Calculated properties

compound, space group, functional, E_f [eV atom⁻¹]
Ir6AgPt, No. 123, r2SCAN-L, 0.27
Ga4InAs3Sb2, No. 44, MACE-MPA-0 (machine-learned potential), -0.23